{"compound": "the gas-phase ion-pair formation e⁻ + SbBr3 → SbBr2⁺ + Br⁻ + e⁻", "method": "ωB97M-V//ωB97X-D3(BJ)", "remark": "not checked against measurements", "minimum energy thermochemically required for the reaction at 0 K [eV]": 7.55}
{"compound": "Cl-atom loss on electron ionization of gaseous WCl3(NH2) (products: WCl2(NH2)⁺ + Cl + 2 e⁻)", "method": "r²SCAN-D4//ωB97X-D3(BJ)", "remark": "not checked against measurements; a ground state's spin is unsure", "minimum energy thermochemically required for the reaction at 0 K [eV]": 11.40}
{"compound": "dissociative electron attachment to gas-phase Y(OH) giving OH⁻ and Y", "method": "PBE0-D3(BJ)//ωB97X-D3(BJ)", "remark": "not checked against measurements; an atom's spin-orbit lowering may be too small", "minimum energy thermochemically required for the reaction at 0 K [eV]": 3.85}
{"compound": "gas-phase dissociative electron attachment e⁻ + GaCp → Ga + Cp⁻", "method": "r²SCAN-D4//ωB97X-D3(BJ)", "remark": "not checked against measurements", "minimum energy thermochemically required for the reaction at 0 K [eV]": 1.89}
{"compound": "gas-phase DEA with rearrangement of the fragment anion (e⁻ + Sn(OAc)2 → Sn(OAc)⁻ + OAc)", "method": "r²SCAN-D4//ωB97X-D3(BJ)", "remark": "not checked against measurements", "minimum energy thermochemically required for the reaction at 0 K [eV]": 3.03}
{"compound": "dissociation of an isolated MoO2Br molecule into MoO2 and Br⁻ upon capture of a free electron", "method": "PBE0-D3(BJ)//ωB97X-D3(BJ)", "remark": "not checked against measurements", "minimum energy thermochemically required for the reaction at 0 K [eV]": 0.66}
{"compound": "gas-phase dissociative ionization e⁻ + SiCl3(NEtMe) → SiCl3 + NEtMe⁺ (rearranged) + 2 e⁻", "method": "B2GP-PLYP-D3(BJ)//ωB97X-D3(BJ)", "remark": "not checked against measurements", "minimum energy thermochemically required for the reaction at 0 K [eV]": 9.32}
{"compound": "H-atom loss on electron ionization of gaseous Mo(O)H (products: MoO⁺ + H + 2 e⁻)", "method": "PBE0-D3(BJ)//ωB97X-D3(BJ)", "remark": "not checked against measurements; a ground state's spin is unsure", "minimum energy thermochemically required for the reaction at 0 K [eV]": 10.47}
{"compound": "gas-phase dissociative electron attachment e⁻ + SiCl(OEt) → SiCl⁻ + OEt", "method": "CCSD(T)//ωB97X-D3(BJ)", "remark": "not checked against measurements; a structure keeps a stray imaginary mode", "minimum energy thermochemically required for the reaction at 0 K [eV]": 3.62}
{"compound": "electron-induced ionization and fragmentation of an isolated PbH3 molecule into a weakly bound PbH2⁺ complex and atomic hydrogen (2 outgoing electrons)", "method": "B2GP-PLYP-D3(BJ)//ωB97X-D3(BJ)", "remark": "not checked against measurements", "minimum energy thermochemically required for the reaction at 0 K [eV]": 7.79}
{"compound": "e + MoCl2(CO)2 → CO + MoCl2(CO)+ + 2e (dissociative ionization, gas phase)", "method": "ωB97M-V//ωB97X-D3(BJ)", "remark": "not checked against measurements", "minimum energy thermochemically required for the reaction at 0 K [eV]": 9.73}
{"compound": "dissociative ionization of gaseous TaCl4(NH2) by electron impact to give TaCl4 + NH2⁺ + 2 e⁻", "method": "r²SCAN-D4//ωB97X-D3(BJ)", "remark": "not checked against measurements", "minimum energy thermochemically required for the reaction at 0 K [eV]": 14.69}
{"compound": "electron-induced breakup of a free GaCl2(OCH2CF3) molecule into structurally rearranged GaCl(OCH2CF3)⁺, a neutral chlorine atom and 2 outgoing electrons", "method": "B2GP-PLYP-D3(BJ)//ωB97X-D3(BJ)", "remark": "not checked against measurements", "minimum energy thermochemically required for the reaction at 0 K [eV]": 11.75}
{"compound": "gas-phase dissociative ionization e⁻ + SeMe(SMe) → SeMe + SMe⁺ + 2 e⁻", "method": "r²SCAN-D4//ωB97X-D3(BJ)", "remark": "not checked against measurements", "minimum energy thermochemically required for the reaction at 0 K [eV]": 11.42}
{"compound": "AlFI⁻ + I dissociation channel of electron attachment to an isolated AlFI2 molecule", "method": "B2GP-PLYP-D3(BJ)//ωB97X-D3(BJ)", "remark": "not checked against measurements", "minimum energy thermochemically required for the reaction at 0 K [eV]": 1.07}
{"compound": "gas-phase dissociative ionization e⁻ + Sb(OEt)2 → Sb(OEt) + OEt⁺ (rearranged) + 2 e⁻", "method": "CCSD(T)//ωB97X-D3(BJ)", "remark": "not checked against measurements", "minimum energy thermochemically required for the reaction at 0 K [eV]": 9.22}
{"compound": "reaction SiH(OH)3(g) + e⁻ → Si(OH)3⁺(g) + H⁻(g) + e⁻", "method": "PBE0-D3(BJ)//ωB97X-D3(BJ)", "remark": "not checked against measurements", "minimum energy thermochemically required for the reaction at 0 K [eV]": 10.13}
{"compound": "gas-phase ion-pair formation e⁻ + MoCp2(OH) → MoCp2⁺ + OH⁻ + e⁻", "method": "ωB97M-V//ωB97X-D3(BJ)", "remark": "not checked against measurements", "minimum energy thermochemically required for the reaction at 0 K [eV]": 7.29}
{"compound": "gas-phase dissociative electron attachment e⁻ + triazole → C2H2N3⁻ (SMILES C1=NC=N[N]1) + H", "system": "parent molecule: 1,2,4-triazole", "method": "B2GP-PLYP-D3(BJ)//ωB97X-D3(BJ)", "remark": "not checked against measurements", "minimum energy thermochemically required for the reaction at 0 K [eV]": 1.23}
{"compound": "gas-phase dissociative electron attachment e⁻ + GeMe2F → GeMeF⁻ + CH3", "method": "PBE0-D3(BJ)//ωB97X-D3(BJ)", "remark": "not checked against measurements", "minimum energy thermochemically required for the reaction at 0 K [eV]": 1.01}
{"compound": "dissociative ionization of gaseous SiCl2(NH3) by electron impact to give SiCl2 + NH3⁺ + 2 e⁻", "method": "ωB97M-V//ωB97X-D3(BJ)", "remark": "not checked against measurements", "minimum energy thermochemically required for the reaction at 0 K [eV]": 10.97}
{"compound": "gas-phase dissociative ionization e⁻ + P(OMe)3 → P(OMe)2 + OCH3⁺ (rearranged) + 2 e⁻", "method": "ωB97M-V//ωB97X-D3(BJ)", "remark": "not checked against measurements", "minimum energy thermochemically required for the reaction at 0 K [eV]": 11.12}
{"compound": "dissociative ionization of gaseous B(SiCl3)Cl2 by electron impact to give BCl2 + SiCl3⁺ + 2 e⁻", "method": "r²SCAN-D4//ωB97X-D3(BJ)", "remark": "not checked against measurements", "minimum energy thermochemically required for the reaction at 0 K [eV]": 11.37}
{"compound": "reaction CHFCl(g) + e⁻ → CHCl⁺(g) + F⁻(g) + e⁻", "method": "ωB97M-V//ωB97X-D3(BJ)", "remark": "not checked against measurements", "minimum energy thermochemically required for the reaction at 0 K [eV]": 10.61}